DFT results

Crystal & Symmetry & Theory & Result \\
\hline
NbMoSi2C4 & P3m1 & HSE06 & theoretical energy gap 0.00 eV \\
Ru$_2$Ir$_9$Co intermetallic & #123 & LDA & average DOS within approximately ±0.4 eV of the Fermi level 0.993 states/eV per atom \\